First-principles data

GeSb₃ (R3̄m) by HSE06 (remark: doubtful) => enthalpy of mixing ΔH_mix with respect to pure R3̄m antimony and R3̄m germanium 35.51 meV/atom